Relaxed structures from a DFT study of Cu on Nb's site at the 1/2⟨111⟩ screw dislocation in Nb (Im-3m)

They can include metastable forms and reference structures, such as a clean host or a free molecule. Learned potentials proposed many of the starting structures, and made any amorphous part.

The defect in the dipole's cell (CuNb404), relaxed in PBEsol with the first 222 atoms held:
405
Lattice="20.0833 -20.8592 1.4861 20.0833 20.8592 -1.4861 0 0 8.5031" pbc="T T T"
Nb 34.175 3.365 -0.151
Nb 6.013 5.881 -0.106
Nb 15.473 -1.025 0.122
Nb 30.237 1.029 0.224
Nb 10.142 3.651 0.221
Nb 30.234 5.734 0.209
Nb 27.484 -3.616 0.392
Nb 11.457 -8.085 0.644
Nb 11.462 -3.385 0.558
Nb 32.935 1.031 0.701
Nb 8.775 1.329 0.714
Nb 36.821 3.387 0.676
Nb 4.669 3.598 0.686
Nb 26.17 -1.316 1.019
Nb 18.139 -1.093 1.017
Nb 32.847 5.721 0.962
Nb 8.76 5.883 1.038
Nb 22.065 -3.538 1.114
Nb 18.024 -5.757 1.225
Nb 31.607 -1.334 1.165
Nb 7.447 -1.036 1.178
Nb 18.022 -15.104 1.255
Nb 22.016 -12.722 1.275
Nb 18.009 -10.43 1.293
Nb 22.019 -8.134 1.258
Nb 26.105 -5.878 1.344
Nb 14.088 -3.372 1.294
Nb 28.92 3.38 1.321
Nb 26.103 -10.428 1.428
Nb 14.072 -8.076 1.438
Nb 14.071 -12.788 1.451
Nb 35.56 1.017 1.526
Nb 3.401 1.272 1.47
Nb 10.148 -5.739 1.67
Nb 30.24 -3.655 1.658
Nb 10.145 -1.034 1.655
Nb 7.389 3.617 1.793
Nb 20.811 -1.182 1.946
Nb 31.551 3.379 1.945
Nb 20.809 -19.681 2.008
Nb 31.542 8.079 2.007
Nb 20.682 -5.812 2.14
Nb 24.762 -3.595 2.12
Nb 16.736 -3.391 2.119
Nb 28.871 -1.329 2.136
Nb 12.847 -1.041 2.131
Nb 20.678 -15.047 2.173
Nb 20.67 -10.429 2.211
Nb 16.691 -12.777 2.273
Nb 24.733 -12.705 2.3
Nb 24.736 -8.151 2.282
Nb 16.692 -8.084 2.259
Nb 12.761 -5.727 2.421
Nb 38.224 1.089 2.424
Nb 6.077 1.315 2.434
Nb 12.764 -10.432 2.472
Nb 28.852 -5.884 2.488
Nb 27.535 1.036 2.581
Nb 11.511 1.324 2.578
Nb 34.175 3.365 2.683
Nb 6.013 5.881 2.729
Nb 8.831 -3.384 2.768
Nb 23.49 -1.273 2.89
Nb 19.394 -3.457 3.008
Nb 15.473 -1.025 2.956
Nb 30.234 5.734 3.043
Nb 19.392 -17.403 3.054
Nb 19.336 -8.107 3.14
Nb 23.378 -5.862 3.127
Nb 30.237 1.029 3.058
Nb 10.142 3.651 3.055
Nb 15.39 -15.137 3.239
Nb 23.371 -14.994 3.162
Nb 19.334 -12.752 3.156
Nb 23.37 -10.428 3.205
Nb 15.388 -5.726 3.211
Nb 27.484 -3.616 3.227
Nb 15.38 -10.431 3.275
Nb 27.473 -12.699 3.39
Nb 27.478 -8.159 3.373
Nb 11.462 -3.385 3.392
Nb 11.457 -8.085 3.478
Nb 32.935 1.031 3.535
Nb 8.775 1.329 3.548
Nb 36.821 3.387 3.51
Nb 4.669 3.598 3.52
Nb 32.847 5.721 3.796
Nb 22.065 -3.538 3.949
Nb 26.17 -1.316 3.853
Nb 18.139 -1.093 3.851
Nb 8.76 5.883 3.872
Nb 22.059 -17.322 4
Nb 31.607 -1.334 3.999
Nb 7.447 -1.036 4.012
Nb 18.022 -15.104 4.089
Nb 22.016 -12.722 4.109
Nb 18.009 -10.43 4.128
Nb 22.019 -8.134 4.092
Nb 18.024 -5.757 4.059
Nb 14.088 -3.372 4.128
Nb 26.105 -5.878 4.179
Nb 28.92 3.38 4.155
Nb 14.071 -12.788 4.286
Nb 26.103 -10.428 4.262
Nb 14.072 -8.076 4.272
Nb 3.401 1.272 4.305
Nb 35.56 1.017 4.36
Nb 10.148 -5.739 4.504
Nb 30.24 -3.655 4.492
Nb 10.145 -1.034 4.489
Nb 7.389 3.617 4.627
Nb 20.809 -19.681 4.843
Nb 20.811 -1.182 4.78
Nb 31.551 3.379 4.78
Nb 31.542 8.079 4.841
Nb 20.678 -15.047 5.007
Nb 20.67 -10.429 5.046
Nb 20.682 -5.812 4.975
Nb 24.762 -3.596 4.954
Nb 16.736 -3.391 4.953
Nb 28.871 -1.329 4.97
Nb 12.847 -1.041 4.966
Nb 16.691 -12.777 5.107
Nb 24.733 -12.705 5.135
Nb 24.736 -8.151 5.116
Nb 16.692 -8.084 5.093
Nb 12.764 -10.432 5.306
Nb 28.852 -5.884 5.322
Nb 12.761 -5.727 5.255
Nb 38.224 1.089 5.258
Nb 6.077 1.315 5.268
Nb 27.535 1.036 5.416
Nb 11.511 1.324 5.412
Nb 34.175 3.365 5.518
Nb 8.831 -3.384 5.602
Nb 6.013 5.881 5.563
Nb 23.49 -1.273 5.725
Nb 19.394 -3.457 5.843
Nb 15.473 -1.025 5.79
Nb 19.392 -17.404 5.888
Nb 30.237 1.029 5.892
Nb 10.142 3.651 5.89
Nb 30.234 5.734 5.878
Nb 23.371 -14.994 5.996
Nb 19.334 -12.752 5.99
Nb 23.37 -10.427 6.039
Nb 19.336 -8.107 5.975
Nb 23.378 -5.862 5.961
Nb 15.388 -5.726 6.045
Nb 15.39 -15.137 6.073
Nb 15.38 -10.431 6.11
Nb 27.484 -3.616 6.061
Nb 27.473 -12.699 6.225
Nb 27.478 -8.159 6.207
Nb 11.462 -3.385 6.226
Nb 11.457 -8.085 6.313
Nb 36.821 3.387 6.344
Nb 32.935 1.031 6.37
Nb 8.775 1.329 6.382
Nb 4.669 3.598 6.355
Nb 32.847 5.721 6.63
Nb 26.17 -1.316 6.688
Nb 18.139 -1.093 6.686
Nb 8.76 5.883 6.706
Nb 22.059 -17.322 6.834
Nb 22.065 -3.538 6.783
Nb 31.607 -1.334 6.833
Nb 7.447 -1.036 6.847
Nb 18.022 -15.104 6.923
Nb 22.016 -12.722 6.943
Nb 22.019 -8.134 6.926
Nb 18.024 -5.757 6.894
Nb 18.009 -10.43 6.962
Nb 26.105 -5.878 7.013
Nb 14.088 -3.372 6.962
Nb 28.92 3.38 6.99
Nb 14.071 -12.788 7.12
Nb 26.103 -10.428 7.097
Nb 14.072 -8.075 7.106
Nb 3.401 1.272 7.139
Nb 35.56 1.017 7.195
Nb 10.148 -5.739 7.339
Nb 30.24 -3.655 7.327
Nb 10.145 -1.034 7.324
Nb 7.389 3.617 7.461
Nb 20.811 -1.182 7.614
Nb 31.551 3.379 7.614
Nb 20.809 -19.681 7.677
Nb 31.542 8.079 7.675
Nb 20.678 -15.047 7.841
Nb 20.682 -5.812 7.809
Nb 24.762 -3.595 7.789
Nb 16.736 -3.391 7.787
Nb 28.871 -1.329 7.804
Nb 12.847 -1.041 7.8
Nb 16.691 -12.777 7.942
Nb 20.67 -10.429 7.88
Nb 16.692 -8.084 7.927
Nb 24.733 -12.705 7.969
Nb 24.736 -8.151 7.951
Nb 12.764 -10.432 8.14
Nb 12.761 -5.727 8.089
Nb 38.224 1.089 8.092
Nb 6.077 1.315 8.103
Nb 28.852 -5.884 8.157
Nb 11.511 1.324 8.247
Nb 27.535 1.036 8.25
Nb 8.831 -3.384 8.437
Nb 23.49 -1.273 8.559
Nb 19.392 -17.403 8.723
Nb 19.394 -3.457 8.677
Nb 23.371 -14.994 8.831
Nb 19.334 -12.752 8.824
Nb 19.336 -8.107 8.809
Nb 23.378 -5.862 8.795
Nb 15.39 -15.137 8.907
Nb 15.38 -10.431 8.944
Nb 23.37 -10.427 8.874
Nb 15.388 -5.726 8.88
Nb 27.478 -8.159 9.042
Nb 27.473 -12.699 9.059
Nb 22.059 -17.322 9.669
Nb 20.986 17.393 -1.178
Nb 11.531 10.426 -0.658
Nb 27.609 10.428 -0.588
Nb 23.664 8.088 -0.373
Nb 15.665 8.162 -0.396
Nb 15.668 12.686 -0.414
Nb 23.665 12.764 -0.388
Nb 19.701 5.834 -0.254
Nb 19.713 10.424 -0.304
Nb 19.705 15.017 -0.286
Nb 15.624 3.598 -0.237
Nb 19.572 1.183 -0.068
Nb 19.575 19.671 -0.131
Nb 10.15 8.156 0.205
Nb 36.982 -1.28 0.411
Nb 4.822 -1.023 0.352
Nb 26.298 8.076 0.444
Nb 14.277 10.424 0.442
Nb 26.298 12.779 0.431
Nb 14.285 5.879 0.537
Nb 26.292 3.37 0.585
Nb 22.357 5.748 0.647
Nb 18.378 8.156 0.64
Nb 22.347 10.426 0.595
Nb 18.38 12.694 0.622
Nb 22.358 15.103 0.618
Nb 18.324 17.307 0.714
Nb 31.626 -5.891 0.841
Nb 18.318 3.544 0.765
Nb 7.53 -5.728 0.918
Nb 22.242 1.09 0.861
Nb 14.214 1.314 0.86
Nb 35.718 -3.61 1.197
Nb 3.558 -3.397 1.2
Nb 28.92 8.08 1.237
Nb 12.911 8.157 1.338
Nb 12.916 12.693 1.32
Nb 12.899 3.614 1.489
Nb 24.987 5.728 1.501
Nb 17.032 10.424 1.514
Nb 24.973 10.427 1.452
Nb 24.985 15.126 1.473
Nb 17.016 5.882 1.598
Nb 21.033 8.122 1.578
Nb 21.034 12.728 1.562
Nb 17.023 14.967 1.565
Nb 10.144 -10.432 1.684
Nb 30.237 -8.161 1.673
Nb 20.986 3.46 1.702
Nb 20.989 17.392 1.656
Nb 24.908 1.022 1.755
Nb 16.893 1.272 1.825
Nb 34.377 -5.89 1.988
Nb 6.205 -3.374 2.03
Nb 11.534 5.882 2.226
Nb 11.534 10.425 2.18
Nb 27.613 10.427 2.241
Nb 34.307 -1.324 2.279
Nb 2.158 -1.095 2.289
Nb 27.617 5.725 2.293
Nb 15.658 8.155 2.43
Nb 15.661 12.692 2.413
Nb 23.67 12.764 2.438
Nb 28.858 -10.43 2.532
Nb 23.67 8.088 2.452
Cu 19.694 10.425 2.489
Nb 19.7 15.026 2.54
Nb 23.642 3.392 2.595
Nb 15.622 3.595 2.592
Nb 19.697 5.824 2.572
Nb 8.836 -8.084 2.709
Nb 19.573 19.673 2.704
Nb 19.571 1.182 2.767
Nb 32.995 -3.624 2.922
Nb 10.151 8.156 3.039
Nb 36.982 -1.28 3.245
Nb 4.822 -1.024 3.185
Nb 26.302 8.075 3.278
Nb 14.303 10.424 3.277
Nb 26.303 12.78 3.265
Nb 26.291 3.372 3.418
Nb 14.283 5.876 3.373
Nb 22.342 10.425 3.412
Nb 18.374 12.702 3.434
Nb 22.346 15.078 3.449
Nb 22.345 5.773 3.478
Nb 18.375 8.147 3.45
Nb 18.323 17.311 3.549
Nb 18.317 3.541 3.6
Nb 31.626 -5.89 3.677
Nb 22.241 1.092 3.695
Nb 14.213 1.312 3.697
Nb 7.532 -5.729 3.752
Nb 35.716 -3.606 4.027
Nb 3.559 -3.398 4.038
Nb 28.923 8.081 4.071
Nb 12.913 8.158 4.173
Nb 12.917 12.691 4.157
Nb 12.898 3.612 4.323
Nb 24.984 5.73 4.336
Nb 17.04 10.423 4.327
Nb 25.001 10.427 4.276
Nb 24.984 15.123 4.307
Nb 17 5.855 4.428
Nb 21.032 8.12 4.394
Nb 21.032 12.729 4.378
Nb 17.006 14.992 4.394
Nb 10.149 -10.432 4.52
Nb 30.238 -8.161 4.506
Nb 20.985 3.463 4.537
Nb 20.988 17.389 4.492
Nb 24.907 1.025 4.59
Nb 16.893 1.271 4.659
Nb 34.374 -5.888 4.823
Nb 6.205 -3.375 4.863
Nb 11.534 10.426 5.012
Nb 34.305 -1.321 5.116
Nb 2.157 -1.098 5.122
Nb 27.617 5.727 5.127
Nb 11.535 5.881 5.061
Nb 27.609 10.428 5.08
Nb 15.673 12.691 5.238
Nb 23.67 8.099 5.279
Nb 15.671 8.155 5.255
Nb 19.71 10.425 5.299
Nb 23.67 12.752 5.265
Nb 28.858 -10.43 5.368
Nb 23.642 3.392 5.426
Nb 15.622 3.596 5.43
Nb 19.691 5.831 5.399
Nb 19.695 15.019 5.366
Nb 8.839 -8.085 5.542
Nb 19.572 19.671 5.539
Nb 19.569 1.182 5.602
Nb 32.994 -3.622 5.757
Nb 10.151 8.157 5.872
Nb 4.821 -1.027 6.02
Nb 36.982 -1.279 6.079
Nb 26.302 8.072 6.113
Nb 14.283 10.423 6.122
Nb 26.303 12.783 6.099
Nb 14.281 5.879 6.206
Nb 26.292 3.371 6.252
Nb 22.356 5.753 6.325
Nb 18.375 8.151 6.298
Nb 22.345 10.425 6.259
Nb 18.377 12.697 6.281
Nb 22.358 15.098 6.296
Nb 18.319 3.544 6.436
Nb 18.325 17.308 6.385
Nb 31.626 -5.889 6.512
Nb 22.241 1.09 6.528
Nb 14.213 1.311 6.531
Nb 7.531 -5.731 6.587
Nb 35.716 -3.607 6.865
Nb 3.559 -3.398 6.87
Nb 28.923 8.081 6.907
Nb 12.914 8.157 7.006
Nb 12.919 12.692 6.988
Nb 25 10.427 7.103
Nb 24.985 15.123 7.14
Nb 12.9 3.613 7.159
Nb 24.987 5.731 7.168
Nb 21.033 8.121 7.232
Nb 17.034 10.424 7.168
Nb 21.034 12.728 7.217
Nb 17.011 14.987 7.22
Nb 30.238 -8.161 7.34
Nb 17.004 5.862 7.254
Nb 10.148 -10.432 7.352
Nb 24.908 1.021 7.425
Nb 20.984 3.458 7.372
Nb 16.893 1.273 7.494
Nb 34.373 -5.89 7.657
Nb 6.205 -3.374 7.697
Nb 11.534 5.883 7.893
Nb 34.305 -1.321 7.95
Nb 2.158 -1.096 7.956
Nb 27.615 5.724 7.962
Nb 28.856 -10.431 8.201
Nb 23.642 3.393 8.259
Nb 8.839 -8.084 8.379
Nb 32.995 -3.624 8.593

The defect in the perfect supercell (CuNb215), relaxed in PBEsol with the first 36 atoms held:
216
Lattice="21.3781 0 -0.9448 12.0252 20.8283 0 0 0 8.5031" pbc="T T T"
Nb 8.017 9.257 0
Nb 12.025 11.571 0
Nb 24.05 13.886 0
Nb 20.042 16.2 0
Nb 10.689 9.257 0.945
Nb 6.681 11.571 0.945
Nb 18.706 13.886 0.945
Nb 22.714 16.2 0.945
Nb 9.353 6.943 1.89
Nb 9.353 11.571 1.89
Nb 21.378 13.886 1.89
Nb 21.378 18.514 1.89
Nb 8.017 9.257 2.834
Nb 12.025 11.571 2.834
Nb 24.05 13.886 2.834
Nb 20.042 16.2 2.834
Nb 10.689 9.257 3.779
Nb 6.681 11.571 3.779
Nb 18.706 13.886 3.779
Nb 22.714 16.2 3.779
Nb 9.353 6.943 4.724
Nb 9.353 11.571 4.724
Nb 21.378 13.886 4.724
Nb 21.378 18.514 4.724
Nb 8.017 9.257 5.669
Nb 12.025 11.571 5.669
Nb 24.05 13.886 5.669
Nb 20.042 16.2 5.669
Nb 10.689 9.257 6.614
Nb 6.681 11.571 6.614
Nb 18.706 13.886 6.614
Nb 22.714 16.2 6.614
Nb 9.353 6.943 7.558
Nb 9.353 11.571 7.558
Nb 21.378 13.886 7.558
Nb 21.378 18.514 7.558
Nb 21.367 0.018 -0.938
Nb 8.012 0.001 0
Nb 16.049 0.009 0.001
Nb 3.98 2.315 0.008
Nb 12.031 2.314 0.004
Cu 20.042 2.314 0
Nb 8.013 4.628 0.001
Nb 16.049 4.621 0
Nb 24.035 4.62 -0.001
Nb 12.029 6.94 0.002
Nb 20.043 6.925 0
Nb 16.038 9.253 -0.002
Nb 24.047 9.253 0
Nb 20.043 11.567 0
Nb 8.019 13.888 0.002
Nb 16.032 13.885 -0.002
Nb 12.024 16.207 -0.003
Nb 28.062 16.204 0
Nb 16.027 18.519 -0.003
Nb 24.055 18.517 0.001
Nb 32.067 18.532 0
Nb 2.657 0.008 0.945
Nb 10.694 0 0.944
Nb 18.715 0.022 0.944
Nb 6.675 2.315 0.941
Nb 14.725 2.313 0.937
Nb 22.691 2.311 0.941
Nb 10.694 4.628 0.945
Nb 18.718 4.611 0.938
Nb 6.677 6.94 0.944
Nb 14.705 6.938 0.948
Nb 22.702 6.92 0.933
Nb 18.707 9.25 0.948
Nb 14.699 11.573 0.947
Nb 22.712 11.569 0.943
Nb 10.688 13.89 0.945
Nb 26.723 13.886 0.947
Nb 14.693 16.204 0.947
Nb 30.732 16.207 0.948
Nb 18.702 18.517 0.943
Nb 26.728 18.519 0.95
Nb 5.339 0.003 1.891
Nb 13.372 0.003 1.89
Nb 21.365 0.02 1.876
Nb 9.357 2.315 1.89
Nb 17.398 2.315 1.877
Nb 5.337 4.625 1.889
Nb 13.373 4.624 1.889
Nb 21.365 4.605 1.874
Nb 17.37 6.945 1.895
Nb 25.378 6.935 1.886
Nb 21.376 9.247 1.887
Nb 5.342 9.253 1.888
Nb 13.365 9.256 1.889
Nb 17.371 11.571 1.89
Nb 25.384 11.569 1.888
Nb 13.357 13.889 1.888
Nb 17.367 16.205 1.889
Nb 25.388 16.201 1.891
Nb 13.347 18.537 1.879
Nb 29.395 18.512 1.896
Nb 8.018 0.001 2.833
Nb 16.058 0.007 2.828
Nb 4.01 2.314 2.836
Nb 12.033 2.313 2.833
Nb 20.043 2.314 2.802
Nb 8.017 4.628 2.834
Nb 16.06 4.619 2.826
Nb 24.031 4.611 2.824
Nb 12.033 6.941 2.837
Nb 20.037 6.918 2.826
Nb 16.037 9.253 2.835
Nb 24.046 9.251 2.83
Nb 20.041 11.567 2.835
Nb 8.016 13.887 2.836
Nb 16.031 13.89 2.835
Nb 12.022 16.211 2.833
Nb 28.062 16.205 2.839
Nb 16.025 18.521 2.832
Nb 24.057 18.515 2.836
Nb 32.062 18.539 2.827
Nb 2.654 0.016 3.77
Nb 10.691 0 3.778
Nb 18.719 0.02 3.79
Nb 6.677 2.316 3.779
Nb 14.698 2.313 3.786
Nb 22.692 2.314 3.787
Nb 10.692 4.628 3.778
Nb 18.717 4.609 3.788
Nb 6.677 6.939 3.779
Nb 14.704 6.936 3.783
Nb 22.714 6.942 3.78
Nb 18.71 9.25 3.78
Nb 14.697 11.573 3.78
Nb 22.713 11.569 3.776
Nb 10.687 13.891 3.779
Nb 26.723 13.885 3.78
Nb 14.695 16.206 3.777
Nb 18.702 18.519 3.78
Nb 26.727 18.52 3.786
Nb 5.336 0.003 4.726
Nb 13.371 0.001 4.724
Nb 21.367 0.02 4.716
Nb 9.353 2.314 4.724
Nb 17.393 2.314 4.716
Nb 5.335 4.628 4.724
Nb 13.37 4.626 4.722
Nb 21.364 4.608 4.713
Nb 17.37 6.944 4.719
Nb 21.374 9.25 4.721
Nb 5.343 9.255 4.72
Nb 13.363 9.255 4.726
Nb 17.372 11.569 4.726
Nb 25.387 11.572 4.724
Nb 13.359 13.888 4.722
Nb 9.357 16.207 4.727
Nb 17.369 16.202 4.722
Nb 25.388 16.202 4.728
Nb 13.361 18.513 4.729
Nb 29.395 18.515 4.723
Nb 8.015 0.001 5.67
Nb 16.053 0.017 5.679
Nb 4.009 2.316 5.662
Nb 12.029 2.313 5.669
Nb 20.041 2.315 5.702
Nb 8.015 4.629 5.67
Nb 16.052 4.613 5.678
Nb 24.025 4.622 5.676
Nb 4.004 6.936 5.662
Nb 12.029 6.938 5.669
Nb 20.047 6.918 5.677
Nb 16.036 9.251 5.671
Nb 24.047 9.251 5.665
Nb 20.044 11.566 5.669
Nb 8.018 13.888 5.672
Nb 16.034 13.883 5.668
Nb 12.021 16.207 5.668
Nb 28.063 16.206 5.673
Nb 16.027 18.521 5.665
Nb 24.054 18.518 5.669
Nb 32.072 18.539 5.678
Nb 2.647 0.01 6.621
Nb 10.688 0.001 6.614
Nb 18.72 0.023 6.629
Nb 6.674 2.316 6.615
Nb 14.696 2.315 6.612
Nb 22.686 2.314 6.626
Nb 10.689 4.628 6.615
Nb 18.719 4.608 6.627
Nb 6.674 6.942 6.612
Nb 14.706 6.936 6.616
Nb 22.714 6.945 6.607
Nb 18.709 9.246 6.615
Nb 14.7 11.566 6.613
Nb 22.715 11.57 6.612
Nb 10.69 13.89 6.613
Nb 26.725 13.889 6.615
Nb 14.694 16.204 6.613
Nb 30.733 16.21 6.617
Nb 18.699 18.516 6.612
Nb 26.731 18.521 6.617
Nb 5.333 0.005 7.559
Nb 13.368 0.004 7.559
Nb 9.349 2.314 7.558
Nb 17.393 2.317 7.562
Nb 5.333 4.625 7.558
Nb 13.367 4.626 7.558
Nb 21.369 4.606 7.559
Nb 17.384 6.92 7.569
Nb 25.381 6.939 7.554
Nb 21.377 9.25 7.555
Nb 5.343 9.256 7.557
Nb 13.364 9.252 7.559
Nb 17.373 11.568 7.56
Nb 25.386 11.571 7.556
Nb 13.361 13.886 7.558
Nb 17.366 16.201 7.56
Nb 25.389 16.204 7.561
Nb 13.361 18.512 7.553
Nb 29.408 18.537 7.57
